Crystal	Space group	Case	Method	Remark	Substitution energy [eV]
SnSi₄C₅	P3m1	nitrogen replacing carbon (NC) (site 4 of 5), 1 of 15 replaced	PET-OMat-S+D3(BJ) (machine-learned potential)	-	-0.74
CuIn2Al3O8	P1	Hg substituting for In (site 2 of 2), 1 in 4	PET-OMat-S (machine-learned potential)	-	2.80
Si5C3Ge2	Cm	Bi substituting for Si (site 5 of 5), 1 in 15	DFT-r2SCAN	doubtful	2.45
HgZnS₂	R3m	copper replacing zinc (CuZn), 1 of 7 replaced	DFT-r2SCAN	-	1.81
NaGe₃P₃	Pmc2₁	sulfur replacing phosphorus (SP) (site 1 of 3), 1 of 12 replaced	PET-MAD-S 1.6 (machine-learned potential)	-	-0.11
VSe₂	P-3m1	antimony replacing selenium (Sb_{Se}), 1-in-16 doping, with +1.5% equibiaxial strain parallel to (0001)	PBE+D3(BJ)	-	1.08
Sc₃AlN₄	I4/mmm	lead replacing aluminum (PbAl), 1 of 4 replaced	DFT-PBEsol	-	5.16
MoSiC₂	P3m1	iron replacing molybdenum (FeMo) (site 1 of 2), 1 of 8 replaced	DFT-PBEsol	-	0.35
zircon ThGeO₄	-	lanthanum replacing thorium (LaTh), 1 of 6 replaced	DFT-PBEsol	doubtful	3.65
LiPt7	Fm-3m	Ni substituting for Pt (next to 2 Li and 10 Pt), 1 in 28	PET-OMat-S (machine-learned potential)	-	0.10
MgZnO₂	I2₁2₁2₁	aluminum replacing zinc (AlZn), 1-in-8 doping, with -1% equibiaxial strain parallel to (100)	DFT-PBEsol	doubtful	-2.42
CaCuH₃	Pm-3m	cobalt replacing copper (CoCu), 1 of 8 replaced	MACE-MPA-0 (machine-learned potential)	-	-1.04
LiAsSe2	C2/m	Si substituting for As, 1 in 8	DFT-r2SCAN	-	0.16
2H-WS₂	-	arsenic replacing sulfur (AsS), 1-in-16 doping, with +2.4% equibiaxial strain parallel to (0001)	PBE+D3(BJ)	-	2.01
α-Li₃N	-	selenium replacing nitrogen (SeN), 1-in-8 doping, with +1% equibiaxial strain parallel to (0001)	DFT-PBE	-	-0.46
ZrTe2	P-3m1	Br substituting for Te, under -0.75% of biaxial strain in the (0001) plane, 1 in 18	PBE+D3(BJ)	-	-0.86